Computed values

We ran r²SCAN on Y3O4I (P4/mmm) and found that its bulk modulus K is 68 GPa.
When LaOS (Cmce) is calculated with r²SCAN, the bulk modulus K is 93 GPa.
We ran r²SCAN on Rb2Zn2ThSeS4 (Cmc21) and found that its bulk modulus K is 28 GPa.
When monoclinic mercury titanate (HgTiO$_3$) (P2$_1$/c) is calculated with r²SCAN, the bulk modulus K is 44 GPa.
We ran r²SCAN on triclinic strontium rhodium oxide (Sr$_5$Rh$_{16}$O$_{32}$) (P1) and found that its bulk modulus K is 179 GPa.
When triclinic Al2 Li2 O12 Si3 Ti1 (P1) is calculated with r²SCAN, the bulk modulus K is 130 GPa.
When monoclinic Y-Co-Ga compound Y$_5$Co$_4$Ga$_3$ (Pm) is calculated with r²SCAN, the bulk modulus K is 70 GPa.
We ran r2SCAN+rVV10 on Cs2RbAl2AsSe3 (Pnma) and found that its bulk modulus K is 20 GPa.